Computed values

At the RPBE on rescaled r2SCAN geometries level, (001) cleavage through a layer of substitutional F on Si sites in molybdenum silicide MoSi<sub>2</sub> (space group No. 139) (C11b, F areal density 2.44 atoms/nm², i.e. 1 per 4 primitive cells of the cleavage plane, no net charge, cleavage between layers separated by 1.33 Å, symmetric Si termination) (remark: not checked against measurements) shows a change in relaxed ideal work of fracture per F atom (energy at the new surface minus that in the bulk, negative if embrittling) of -3.09 eV, a relative change in relaxed work of separation with respect to the pure crystal of -27.3 % and a relaxed W<sub>sep</sub> (total for the two surfaces) of 3.16 J/m².